First-principles data

## reaction Ir(C2H4)2(Cp)* → Ir(C2H4)2* + (Cp)* on Al/Ir-terminated IrAl(110)
RPBE//rev-vdW-DF2 results
remark: the path may rise further; a lower path, on which other bonds change too, may exist; only an estimate, as no saddle converged; the reactant is unbound in this method, so this means little
activation barrier from the adsorbed reactant: 2.26 eV

## O-adatom defect on free-standing monolayer SnS in the puckered phase
rev-vdW-DF2 results
remark: not checked against measurements
binding energy of the free neutral atom to the sheet (positive if bound): 3.98 eV

## gas-phase abstraction pathway from MoBr4 + CH3 to MoBr3 + CH3Br
transition-state theory with Eckart tunneling on ωB97M-V//ωB97X-D3(BJ) results
remark: not checked against measurements
log10 of the reaction probability per collision (100 °C, high-pressure limit): -6.4
log10 of the reaction probability per collision (200 °C, high-pressure limit): -5.7
log10 of the reaction probability per collision (300 °C, high-pressure limit): -5.2
log10 of the reaction probability per collision (400 °C, high-pressure limit): -4.8

## CH3N(CH2)CHCN(CH3)CH3/Co(0001)
rev-vdW-DF2 results
remark: this method missed its lab check
formation energy (against CH4(g), NH3(g) and H2(g)): 5.50 eV

## dissociative ionization of gaseous SbH2(SiH3) by electron impact to give rearranged SbH(SiH3)⁺, neutral H and 2 outgoing electrons
ωB97M-V//ωB97X-D3(BJ) results
remark: not checked against measurements
thermochemical threshold energy at 0 K: 10.86 eV

## 2H-MoTe2 [P63/mmc], Sn_Te center
DD-RSH-CAM results
remark: a charge may not be stable
transition level above valence band (0/-1): 0.67 eV
transition level below conduction band (0/-1): 0.47 eV
transition level above valence band (-1/-2): 0.88 eV
transition level below conduction band (-1/-2): 0.26 eV

## HCHO* → HCO* + H* on Ni/Si-terminated NiSi(111)
RPBE//rev-vdW-DF2 results
activation barrier from the adsorbed reactant: 1.00 eV
energy of the transition state relative to the gas-phase reactant: -0.61 eV

## a shorted capacitor of tetragonal (P4mm) PbTiO3 (001) between Pt(001) electrodes, 17 cation planes thick, ending in PbO, fcc Pt strained to fit the film, single domain, with Ba in place of all the outermost cations at its top interface, polarized toward the top interface, at the interface that the polarization points toward
r2SCAN+rVV10 results
remark: not checked against measurements
areal density of contacts from the film's Ba to the electrode's Pt: 33.2 per nm²
shortest length of contacts from the film's Ba to the electrode's Pt: 3.01 Å
mean length of contacts from the film's Ba to the electrode's Pt: 3.84 Å

## gaseous Al(SiH3), name: (silyl)aluminium
ωB97M-V//ωB97X-D3(BJ) results
ground-state spin multiplicity: 1

## PtAl2 [Fm-3m], N bound to the Pt vacancy, N adjacent to 4 Al
RPBE on rescaled r2SCAN geometries results
remark: not checked against measurements; a lower, broken-up form of the interstitial isn't counted
binding energy of interstitial N to the vacancy (positive if they attract, without zero-point energy): 2.40 eV
binding energy of interstitial N to the vacancy (positive if they attract, with zero-point energy from r2SCAN): 2.41 eV

## L10 TiAl(111) with a flat, clean surface, 111 Å² surface cell
LAK + Boltzmann transport results
remark: the same calculation in r2SCAN missed its lab check on pure metals
diffuseness 1 - p of electron scattering (share of drift momentum lost, 0 if specular): 0.808
added resistivity times thickness per surface of a thick film (averaged over current directions): 14.72 μΩ cm nm
added resistivity times thickness per surface of a thick film (current along [1-10]): 12.17 μΩ cm nm
added resistivity times thickness per surface of a thick film (current along [11-2]): 17.26 μΩ cm nm
diffuseness 1 - p of electron scattering (share of drift momentum lost, 0 if specular) (before relaxation): 0.780
added resistivity times thickness per surface of a thick film (if it were fully diffuse): 18.22 μΩ cm nm

## elementary step NH3(ads) + Cl(ads) → NH2(ads) + HCl(ads) on tetragonal MoSi2(112) with Si termination
harmonic transition-state theory on r2SCAN+rVV10//rev-vdW-DF2 results
remark: the same calculation in rev-vdW-DF2 missed its lab check on barriers
log10 of the backward rate constant in s⁻¹ (300 °C, per site at unit coverages): 12.5

## nitrogen-on-oxygen substitutional defect in In2O3 (amorphous), at an O site with original In–O bond lengths of 2.17, 2.18, 2.29 and 2.37 Å
HISS results
remark: a learned potential made the glass; not checked against measurements, and a related check on crystals missed; one site in one model
transition level below conduction band (+1/-1): 0.22 eV
transition level above valence band (+1/-1): 2.67 eV

## ZrSi2 [Cmcm], Ti_Si center, Si 4c site with nearest-neighbor Si at 2.60 Å
RPBE results
remark: it's magnetic in only some functionals
local magnetic moment of the Ti defect atom along the cell's: 0.00 μB

## Tl–Tl pair (neutral atoms, isolated), lowest electronic state found, head-on collision, vs. center-of-mass energy
scalar-relativistic ωB97M-V results
remark: not checked against measurements
distance of closest approach (at 300 eV): 1.075 Å
distance of closest approach (at 1000 eV): 0.814 Å
distance of closest approach (at 3000 eV): 0.608 Å

## β-Si3N4, vanadium substituting for Si, charge +1, atom: Si with 4 N at 1.72 to 1.77 Å, 3.1 Å from the defect
HSE06 ΔSCF on r2SCAN geometries results
remark: such values missed their lab check; the frozen core may make Si's shifts 10 to 20% too large
core-level Si 2p binding-energy shift (relative to the perfect crystal): 0.59 eV